| Crystal | Symmetry | Case | Method | Cleavage energy Ecl [J m-2] |
|---|---|---|---|---|
| Nb2CSe2 | R-3m, #166 | two-dimensional (2D) nanosheet, 2 layers | r2SCAN+D3(BJ) | 0.55 |
| Sn3Nb2S6Se4 | Cm, #8 | two-dimensional (2D) nanosheet, 2 layers | rVV10 | 0.40 |
| PtOF2 | Pca2_1, #29 | two-dimensional (2D) nanosheet, 1 layer | r2SCAN+D3(BJ) | 0.30 |
| ZrSeTe | Cm, #8 | two-dimensional (2D) nanosheet, 2 layers | r2SCAN+D3(BJ) | 0.36 |
| HfVSe4 | P21/m | sheet, 2 layers | rVV10 | 0.44 |
| GaIn2TeSe2 | Cm, #8 | two-dimensional (2D) nanosheet, 2 layers | PET-OMat-S+D3(BJ) (machine-learned potential) | 0.31 |
| Mo2SeTe3 | Cm | sheet, 2 layers | r2SCAN+rVV10 | 0.38 |
| Sb4S2SeTe3 | Cm | sheet, 2 layers | r2SCAN+D3(BJ) | 0.37 |